Computed values

When MgScZn2 (Fm-3m) is calculated with DFT-HSE06, the density of states within about 0.2 eV of the Fermi level is 0.305 states/eV per atom and the mean Fermi velocity is 8.582 10⁵ m/s.
We ran r2SCAN+rVV10 on rhombohedral HfTe2 (R-3m) and found that its density of states within about 0.2 eV of the Fermi level is 0.166 states/eV per atom and its mean Fermi velocity is 4.091 10⁵ m/s.
When YSi2Ge2 (P-3m1) is calculated with DFT-PBEsol, the density of states within about 0.2 eV of the Fermi level is 0.552 states/eV per atom, the Drude plasma energy (mean over directions) is 6.321 eV, the Drude plasma energy (in the basal plane) is 6.902 eV, the Drude plasma energy (along c) is 4.957 eV, the resistivity times mean free path, ρλ (mean over directions) is 10.14 10⁻¹⁶ Ω m² and the resistivity times mean free path, ρλ (in the basal plane) is 8.683 10⁻¹⁶ Ω m².
We ran DFT-r2SCAN on tetragonal PdLaGe2Si (I4mm) (biaxially strained by +2% in the (100) plane) and found that its density of states within about 0.2 eV of the Fermi level is 0.240 states/eV per atom and its mean in-plane stress, positive in tension is 2.512 GPa.